Calculations on an O atom (neighbours Ga at 1.89 Å (which has 5 O), Zn at 1.99 Å (4 O), Zn at 2.06 Å (4 O), Ga at 2.10 Å (5 O); 2.58 Å from the defect) at an O vacancy holding two H (charge +1; as two H on metals; the missing O was bonded to 2 In, 1 Ga and 1 Zn; nearest metals Ga at 2.1 Å, In at 2.2 Å, Zn at 2.3 Å, In at 2.5 Å and Zn at 3.2 Å) in a-InGaZnO<sub>4</sub> with r2SCAN (remark: a learned potential made the glass; the structure isn't a minimum in HSE06; this form is never the stable one in HSE06) yield a spin-up minus spin-down s-electron count in the atomic PAW sphere of 0.003 electrons and a p-projected spin density integrated over the atomic PAW sphere of 0.078 electrons.